Simulation summary

r2SCAN meta-GGA gives the point defect Co_i in monoclinic HfO2 in P2_1/c, no. 14 (net spin 1 μB at charge -2 and 0 μB at charge -3) (remark: one charge is never the lowest (negative U); may be a broken-symmetry spin state; such values missed their lab check) a relaxation energy in charge state -2, from the equilibrium geometry of charge state -3 of 0.84 eV, a SHR in charge state -2, from the geometry of charge state -3 of 28, an effective vibrational quantum ħΩ at charge -2 along the generalized coordinate Q between charge states -2 and -3 of 23 meV, a relaxation energy in charge state -3, from the equilibrium geometry of charge state -2 of 0.82 eV, a SHR in charge state -3, from the geometry of charge state -2 of 26 and an effective vibrational quantum ħΩ at charge -3 along the generalized coordinate Q between charge states -2 and -3 of 24 meV. HISS gives Al on Si's site next to Au on Si's site in diamond cubic Si in Fd-3m (net spin 1 μB at charge +1 and 2 μB at charge 0) (remark: the spin is unsure; such values missed their lab check) a relaxation energy in charge state +1, from the equilibrium geometry of charge state 0 of 0.09 eV, a SHR in charge state +1, from the geometry of charge state 0 of 6.0, an effective vibrational quantum ħΩ at charge +1 along the generalized coordinate Q between charge states +1 and 0 of 16 meV, a relaxation energy in charge state 0, from the equilibrium geometry of charge state +1 of 0.11 eV, a SHR in charge state 0, from the geometry of charge state +1 of 6.8 and an effective vibrational quantum ħΩ at charge 0 along the generalized coordinate Q between charge states +1 and 0 of 16 meV. HISS predicts that the point defect Mg_Si in α-quartz SiO2 (net spin 0 μB at charge 0 and 1 μB at charge -1) (remark: it has rearranged away from the named sites; a lower electronic state was found; such values missed their lab check) has a relaxation energy in charge state 0, from the equilibrium geometry of charge state -1 of 3.30 eV and a relaxation energy in charge state -1, from the equilibrium geometry of charge state 0 of 6.22 eV. HISS gives C_Si-H_i in beta-Si3N4 (net spin 0 μB at charge -1 and 1 μB at charge -2) (remark: it has rearranged away from the named sites; one charge is never the lowest (negative U); such values missed their lab check) a relaxation energy in charge state -1, from the equilibrium geometry of charge state -2 of 2.17 eV.